Calculated properties

We ran LAK on r²SCAN geometries on 4H-SiC (P63mc) with a substitutional Sn concentration of 1.0×10²¹/cm³ (2.08% of Si lattice sites) (neutral dopant in a periodic supercell, hexagonal site with 4 C neighbors, undoped r2SCAN lattice parameters, 3m site symmetry, without SOC) (remark: not checked against measurements; another form is close in energy, and other methods may prefer it) and found that its CB velocity ratio (doped/undoped, corrected for zone folding, at the EF expected for 1 e⁻ per dopant) is 1, its unfolded conduction band (CB) weight at the Fermi level for an electron density equal to the dopant density is 98 %, its relative Sn weight in conduction-band states at the one-electron-per-dopant filling level is 1.4 % and its host CB weight on the substitution site before doping (at EF for one electron per dopant) is 1.6 %.
We ran HSE06 on r²SCAN geometries on SnO2 (P42/mnm) with Nb on 6.25% of the Sn sites (1.7×10²¹ cm⁻³) (periodic array of neutral dopants, at the undoped r2SCAN lattice, no spin-orbit coupling) (remark: not checked against measurements) and found that its CB velocity ratio (doped/undoped, corrected for zone folding, at the EF expected for 1 e⁻ per dopant) is 0.98, its unfolded conduction band (CB) weight at the Fermi level for an electron density equal to the dopant density is 93 %, its relative Nb weight in conduction-band states at the one-electron-per-dopant filling level is 0.9 % and its host CB weight on the substitution site before doping (at EF for one electron per dopant) is 3.3 %.
We ran TASK on r²SCAN geometries on GaAs (F-43m) with Si on 3.12% of the Ga sites (6.9×10²⁰ cm⁻³) (periodic array of neutral dopants, at the undoped r2SCAN lattice, no spin-orbit coupling) (remark: not checked against measurements) and found that its band velocity renormalization v/v_undoped at the Fermi surface (corrected for Brillouin-zone folding) is 0.99, its unfolded spectral weight at the Fermi level is 83 %, its silicon admixture in the band at the Fermi energy is 6.3 % and its projected weight of the undoped band on the atom to be replaced, at the Fermi surface is 1.9 %.
When GaAs (F-43m) with C on 3.7% of the As sites (8.1×10²⁰ cm⁻³) (periodic array of neutral dopants, at the undoped r2SCAN lattice, no spin-orbit coupling) is calculated with LAK on r²SCAN geometries (remark: not checked against measurements), the band velocity renormalization v/v_undoped at the Fermi surface (corrected for Brillouin-zone folding) is 0.97, the unfolded spectral weight at the Fermi level is 97 %, the carbon admixture in the band at the Fermi energy is 1.8 % and the projected weight of the undoped band on the atom to be replaced, at the Fermi surface is 2.6 %.
When In₂O₃:Ga (Ia-3, 6.25% of In sites, [Ga] = 1.9×10²¹ cm⁻³) (neutral dopants periodically arranged on sites of symmetry -3 with 6-fold oxygen coordination, undoped lattice constants from r2SCAN, SOC omitted) is calculated with DFT-r2SCAN (remark: not checked against measurements; another form is close in energy, and other methods may prefer it), the CB velocity ratio (doped/undoped, corrected for zone folding, at the EF expected for 1 e⁻ per dopant) is 0.99, the unfolded conduction band (CB) weight at the Fermi level for an electron density equal to the dopant density is 99 %, the relative Ga weight in conduction-band states at the one-electron-per-dopant filling level is 2.1 % and the host CB weight on the substitution site before doping (at EF for one electron per dopant) is 3.5 %.
When heavily lead-doped SiGe (F-43m, 1.5×10²¹ dopant atoms/cm³ on 6.25% of the silicon sites) (ordered alloy, periodic dopants in charge state q = 0, undoped lattice parameters from r2SCAN, w/o SOC) is calculated with HSE06 on r²SCAN geometries (remark: not checked against measurements), the CB velocity ratio (doped/undoped, corrected for zone folding, at the EF expected for 1 e⁻ per dopant) is 1.01, the unfolded conduction band (CB) weight at the Fermi level for an electron density equal to the dopant density is 94 %, the relative Pb weight in conduction-band states at the one-electron-per-dopant filling level is 4.7 % and the host CB weight on the substitution site before doping (at EF for one electron per dopant) is 3.0 %.
When 3C-SiC (F-43m) with P on 3.7% of the C sites (1.8×10²¹ cm⁻³) (periodic array of neutral dopants, at the undoped r2SCAN lattice, no spin-orbit coupling) is calculated with LAK on r²SCAN geometries (remark: not checked against measurements), the band velocity renormalization v/v_undoped at the Fermi surface (corrected for Brillouin-zone folding) is 1, the unfolded spectral weight at the Fermi level is 94 %, the phosphorus admixture in the band at the Fermi energy is 3.8 % and the projected weight of the undoped band on the atom to be replaced, at the Fermi surface is 1.1 %.
When In2O3 (Ia-3) with Al on 3.12% of the In sites (9.5×10²⁰ cm⁻³) (periodic array of neutral dopants, site beside 6 O, at the undoped r2SCAN lattice, site symmetry -3, no spin-orbit coupling) is calculated with HSE06 on r²SCAN geometries (remark: not checked against measurements; another form is close in energy, and other methods may prefer it), the CB velocity ratio (doped/undoped, corrected for zone folding, at the EF expected for 1 e⁻ per dopant) is 0.99, the unfolded conduction band (CB) weight at the Fermi level for an electron density equal to the dopant density is 99 %, the relative Al weight in conduction-band states at the one-electron-per-dopant filling level is 0.5 % and the host CB weight on the substitution site before doping (at EF for one electron per dopant) is 1.7 %.
We ran TASK on r²SCAN geometries on ZnO (P63mc) at a doping level of 1.2×10²¹ cm⁻³ (2.78% substitution of Zn by Nb) (periodic array of neutral dopants, at the undoped r2SCAN lattice, site symmetry m, no spin-orbit coupling) (remark: not checked against measurements; another form is close in energy, and other methods may prefer it; the mass is rough, as the band is strongly mixed) and found that its band velocity renormalization v/v_undoped at the Fermi surface (corrected for Brillouin-zone folding) is 0.94.
We ran LAK on r²SCAN geometries on rhombohedral InGaZnO₄ (R3m) with Tl substituting for 11.1% of the In (1.4×10²¹ dopants per cm³) (Ga and Zn ordered into separate layers, periodic impurities in the neutral charge state, lattice vectors from r2SCAN before doping, SOC off) (remark: not checked against measurements) and found that its CB velocity ratio (doped/undoped, corrected for zone folding, at the EF expected for 1 e⁻ per dopant) is 0.93, its unfolded conduction band (CB) weight at the Fermi level for an electron density equal to the dopant density is 82 %, its relative Tl weight in conduction-band states at the one-electron-per-dopant filling level is 18 % and its host CB weight on the substitution site before doping (at EF for one electron per dopant) is 2.9 %.
When 4H-SiC (P63mc) with Te on 2.78% of the C sites (1.3×10²¹ cm⁻³) (periodic array of neutral dopants, site beside 4 Si (hexagonal), at the undoped r2SCAN lattice, site symmetry m, no spin-orbit coupling) is calculated with TASK on r²SCAN geometries (remark: not checked against measurements; another form is close in energy, and other methods may prefer it), the CB velocity ratio (doped/undoped, corrected for zone folding, at the EF expected for 1 e⁻ per dopant) is 0.82, the unfolded conduction band (CB) weight at the Fermi level for an electron density equal to the dopant density is 60 %, the relative Te weight in conduction-band states at the one-electron-per-dopant filling level is 4.9 % and the host CB weight on the substitution site before doping (at EF for one electron per dopant) is 0.7 %.
We ran TASK on r²SCAN geometries on hexagonal GaN (P63mc) in which Be substitutes for 1.39% of the Ga (dopant concentration 6.1×10²⁰ cm⁻³) (neutral dopants in a periodic supercell, undoped r2SCAN lattice parameters, without SOC) (remark: not checked against measurements) and found that its band velocity renormalization v/v_undoped at the Fermi surface (corrected for Brillouin-zone folding) is 0.98, its unfolded spectral weight at the Fermi level is 81 %, its beryllium admixture in the band at the Fermi energy is 0.4 % and its projected weight of the undoped band on the atom to be replaced, at the Fermi surface is 0.3 %.